Calculated properties

We ran r2SCAN+rVV10 on SrNb2O6(010) [P21/c]/BaTiO3(11-20) [R3m] and found that its separation work is 2.08 J/m^2, its shortest distance across the interface is 1.90 Å and its potential step due to the interface dipole is 0.0814 eV.

When a film of CuI(110) [F-43m] on BaSnO3(110) [Pm-3m] is calculated with r2SCAN+rVV10 with HSE06 band edges, the valence band offset ΔE_v (positive if lower in BaSnO3) is 2.37 eV and the conduction band offset ΔE_c (positive if lower in BaSnO3) is 2.34 eV.

When the 2D heterostructure In2Se3-oct/GeS is calculated with r2SCAN+rVV10 with HSE06 band edges (remark: unreliable, as it has next to no gap), the conduction band offset ΔE_c (positive if lower in GeS) is -2.02 eV.

When a film of NdOBr(001) [P4/nmm] on Sb2S3(100) [Pnma] is calculated with r2SCAN+rVV10 with HSE06 band edges (remark: 4f levels left out), the valence band offset ΔE_v (positive if lower in Sb2S3) is -1.95 eV and the conduction band offset ΔE_c (positive if lower in Sb2S3) is 1.76 eV.

When I41/a BaMoO4(001) on P4/nmm AgLaOS(001) is calculated with r2SCAN+rVV10, the shortest distance across the interface is 2.38 Å and the potential step due to the interface dipole is -0.348 eV.

When WB2(0001) [P63/mmc]/Cu(110) [Fm-3m], lattice match 4 is calculated with r2SCAN+rVV10, the separation work is 4.11 J/m^2, the shortest distance across the interface is 2.49 Å and the Φ(WB2) − Φ(Cu) is 0.366 eV.

We ran r2SCAN on monoclinic cobalt monogermanide and found that its V/N is 13.0 Å^3/atom.

When HfO2 with an Al3Sn overlayer is calculated with r2SCAN (remark: a learned potential made the glass; this method failed a lab check: effective work function on HfO₂), the EWF is 3.62 eV.